crystal; case; theory; remark; solution energy (taking up bixbyite Lu2O3 and giving off monoclinic HfO2) [eV per Lu]
freestanding Hf0.5Zr0.5O2 membrane with (001) faces and 6 cation layers, derived from the polar oIII polymorph (Pca2_1); polar axis c, Hf and Zr in alternating planes, 1×2 cell, with 2 OH⁻ on the positive face and 2 H⁺ on the negative face, doped with 2 Lu for Hf and 1 O vacancy per 53 Å² cell, dopants in the outermost cation layer at the positive face; r2SCAN+rVV10; "not checked against measurements; includes a lasting rearrangement of the host"; -0.074